HSE06 run on Li2CrO2F (No. 164), neutral F-site vacancy, 24-atom simulation cell (remark: not the ground state) finished: calculated largest Eg near the Fermi energy = 2.689 eV, calculated HOMO-LUMO gap = 1.017 eV, total spin moment ms of the cell = 13 Bohr magnetons, maximum atom-resolved spin moment = 2.620 Bohr magnetons
HSE06 run on MnB2TiO6 (No. 148) finished: calculated largest Eg near the Fermi energy = 3.086 eV, calculated HOMO-LUMO gap = 3.086 eV, maximum atom-resolved spin moment = 4.474 Bohr magnetons
MN15 run on Al8P7As (No. 38), Ga at the Al position (site 6 of 6), 1 out of 16 finished: calculated largest Eg near the Fermi energy = 3.344 eV, calculated HOMO-LUMO gap = 3.344 eV
vdW-DF-cx run on Zn11CdS2Se10 (No. 1), middle dopant pair finished: calculated largest Eg near the Fermi energy = 1.450 eV, calculated HOMO-LUMO gap = 1.450 eV
SCAN0 run on In8P4As3Sb (No. 156), neutral Sb on the P site (site 3 of 4), 48-atom simulation cell finished: calculated largest Eg near the Fermi energy = 0.690 eV, calculated HOMO-LUMO gap = 0.690 eV
CAM-B3LYP run on monocalcium aluminate (No. 11), Pb at the Al position (site 1 of 2), 1 out of 8 (remark: doubtful) finished: calculated largest Eg near the Fermi energy = 4.025 eV
DD-r2SCANH run on GaAl5Sb6 (No. 146), neutral Sb on the Ga site, 48-atom simulation cell finished: calculated largest Eg near the Fermi energy = 0.873 eV, calculated HOMO-LUMO gap = 0.873 eV
HISS run on BaLa2S4 (No. 63) finished: calculated largest Eg near the Fermi energy = 2.815 eV, calculated HOMO-LUMO gap = 2.815 eV
evGW0@r2SCAN run on LiNbO3-type zinc metagermanate (No. 161) finished: calculated largest Eg near the Fermi energy = 4.172 eV, calculated HOMO-LUMO gap = 4.172 eV
DSH run on BaSbAsO6 (No. 149), neutral O-site vacancy, 27-atom simulation cell finished: calculated largest Eg near the Fermi energy = 4.920 eV, calculated HOMO-LUMO gap = 4.920 eV
SCAN run on RbLi2SbSe4 (No. 121) finished: calculated largest Eg near the Fermi energy = 1.689 eV, calculated HOMO-LUMO gap = 1.689 eV
PBEsol run on Sc2ZnO4 (R3m), N substituting for O (site 2 of 4), 1 in 16 finished: calculated largest Eg near the Fermi energy = 3.084 eV, calculated HOMO-LUMO gap = 0.000 eV
DD-RSH-CAM run on Rb2NaScBr6 (No. 87) finished: calculated largest Eg near the Fermi energy = 6.689 eV, calculated HOMO-LUMO gap = 6.689 eV
HSE06 run on Cd4Zn2S3Te3 (No. 1), Bi at the Cd position (site 3 of 4), 1 out of 8 finished: calculated largest Eg near the Fermi energy = 0.923 eV, calculated HOMO-LUMO gap = 0.000 eV
HSE06 run on Ge6STe5 (No. 1), P at the Te position (site 4 of 5), 1 out of 10 finished: calculated largest Eg near the Fermi energy = 0.224 eV, calculated HOMO-LUMO gap = 0.000 eV
CAM-B3LYP run on Ni2GeO4 (Fd-3m), Se substituting for Ni, 1 in 8 finished: calculated largest Eg near the Fermi energy = 5.312 eV, calculated HOMO-LUMO gap = 5.312 eV, total spin moment ms of the cell = 14 Bohr magnetons, maximum atom-resolved spin moment = 1.753 Bohr magnetons